First-principles data

compound & system & theory & remark & result \\
\hline
a-HfO$_{2}$ (6.7 OH/nm²) & reaction OH* + OctPO3H2 → C8H18O3P* + H2O (with further changes of bonds; OctPO3H2 = octylphosphonic acid), 2.39 nm² cell & HSE06-D3(BJ)//r²SCAN+rVV10 & not checked against measurements; one patch of a glass that a learned potential made; other bonds change too & reaction energy (from the separated reactants to the separated products) -2.73 eV \\
bare tungsten(110) & reaction SiMe2(tBu)(NMe2) → C8H20NSi* + H* (by C-H scission; SiMe2(tBu)(NMe2) = (tert-butyl)(dimethylamino)dimethylsilane), 1.13 nm² cell & rev-vdW-DF2//r²SCAN+rVV10 & not checked against measurements & reaction energy (from the separated reactants to the adsorbed products, with the surface annealed) -1.98 eV \\
bare ruthenium(0001) & reaction Hf(MeCp)2Me(OMe) → C14H19HfO* + H* (by C-H scission; Hf(MeCp)2Me(OMe) = methoxo(methyl)bis(methylcyclopentadienyl)hafnium), 1.01 nm² cell & r²SCAN+rVV10 & not checked against measurements; other bonds change too & reaction energy (from the separated reactants to the adsorbed products) -3.20 eV \\
TiN(111), with a full layer of O in the places of the next N, and H on one O in three & reaction O-H* + Ru(PhEt)(Et-chd) → O-Ru(PhEt)(Et-chd·H)* (Ru(PhEt)(Et-chd) = (1-ethyl-1,4-cyclohexadiene)(ethylbenzene)ruthenium), 0.93 nm² cell & r²SCAN+rVV10 & not checked against measurements & reaction energy (from the separated reactants to the adsorbed products) -0.59 eV \\
a-Si$_{3}$N$_{4}$ with 4.3 F/nm² and 4.3 NH/nm² & reaction Hf(MeCp)2Me(OMe) → Hf(MeCp)2(OMe)* + Me* (opening one of the surface's Si-N bonds; Hf(MeCp)2Me(OMe) = methoxo(methyl)bis(methylcyclopentadienyl)hafnium), 1.16 nm² cell & ωB97M-V//r²SCAN+rVV10 & not checked against measurements; its edge-sharing tetrahedra may be unusually reactive; one patch of a glass that a learned potential made; the slab has a lower form & reaction energy (from the separated reactants to the adsorbed products) -1.34 eV \\
a-SiO$_{2}$ (4.1 OH/nm²) & reaction O-H* + Mo(MeCp)(CO)2(NO) → O-Mo(CO)2(NO)* + MeCpH (Mo(MeCp)(CO)2(NO) = dicarbonyl(methylcyclopentadienyl)(nitrosyl)molybdenum) at a full inhibitor layer of (dimethylamino)trimethylsilane (bound by SiMe3(NMe2) + H* → SiC3H9* + C2H7N; 2.8 per nm²), less one molecule per cell,, 1.45 nm² cell & ωB97M-V//r²SCAN+rVV10 & not checked against measurements; one patch of a glass that a learned potential made; the slab has a lower form & reaction energy (from the separated reactants to the separated products) 0.89 eV \\
bare Cu(111) & reaction C2H2N3* + H2O → triazole + OH* at a full inhibitor layer of 1,2,4-triazole (bound by triazole → C2H2N3* + ½ H2; 5.4 per nm²), 1.48 nm² cell & optB88-vdW//r²SCAN+rVV10 & r2SCAN+rVV10 missed its lab check on layers' densities and losses & reaction energy (from the separated reactants to the separated products) 0.52 eV \\
amorphous MoO3 with 4.1 OH per nm² (a model of molybdenum's native oxide) & reaction [C5H5N]* + Ru(tmm)(CO)3 → [C5H5N]Ru(tmm)(CO)2* + CO (Ru(tmm)(CO)3 = tricarbonyl(trimethylenemethane)ruthenium) at a full inhibitor layer of pyridine (bound by pyridine → C5H4N* + H*; 2.0 per nm²), less one molecule per cell,, 1.46 nm² cell & r²SCAN+rVV10 & not checked against measurements; a structure isn't fully relaxed; one patch of a glass that a learned potential made & reaction energy (from the separated reactants to the separated products) 1.54 eV \\
bare molybdenum(110) & reaction CH3O3S* → CH3O2S* + O* at a full inhibitor layer of methanesulfonic acid (bound by MeSO3H → CH3SO3* + ½ H2; 5.9 per nm²), 1.54 nm² cell & r²SCAN+rVV10 & this method missed its lab check on layers' densities and losses; the products may lie far above their lowest places & reaction energy (to the adsorbed products) 0.54 eV \\
Si(100)-(2×1), with one OH and one H on each dimer, and every OH on the same side of the row & reaction Ru(dmbd)(CO)3 → Ru(dmbd)(CO)2* + CO (Ru(dmbd)(CO)3 = tricarbonyl(2,3-dimethylbutadiene)ruthenium), 1.18 nm² cell & ωB97M-V//r²SCAN+rVV10 & not checked against measurements & reaction energy (from the separated reactants to the adsorbed products) 0.48 eV; reaction energy (from the separated reactants to the separated products) 0.55 eV; desorption energy of the gaseous product 0.07 eV \\
bare cobalt(0001) & reaction Ru(acac)2(CO)2 → Ru(acac)2(CO)* + CO* (Ru(acac)2(CO)2 = bis(acetylacetonato)dicarbonylruthenium), 1.47 nm² cell & RPBE//r²SCAN+rVV10 & not checked against measurements & reaction energy (from the separated reactants to the adsorbed products) 0.56 eV \\
amorphous Al2O3 with 7.2 OH per nm² & reaction O-H* + SiHCl3 → O-SiCl3* + H2, 1.11 nm² cell & ωB97M-V//r²SCAN+rVV10 & not checked against measurements; one patch of a glass that a learned potential made; other bonds change too; the slab has a lower form & reaction energy (from the separated reactants to the adsorbed products) -1.40 eV \\